Q: What does GGA-PBE give for TaRu2Ag (#225) (under an applied pressure of 10 GPa)?
A: The volume per atom is 15.1 Å³ per atom.

Q: What does GGA-PBE give for ZrTiN2 (P4/mmm) (remark: doubtful: it includes the strain energy of another functional's geometry)?
A: The heat of formation is -1.68 eV/atom.

Task: estimate the GGA-PBEsol result for Ga2AlN3 (P3m1) (-1% biaxial strain in the (0001) plane).
Answer: m_e* 0.23 m_0

As measured, CdF2 (Fm-3m) has a static permittivity of 8.33 (300 K, at 0.1-10 MHz).
Task: estimate the GGA-PBE result for cadmium difluoride (#136).
Answer: static dielectric constant κ 7.6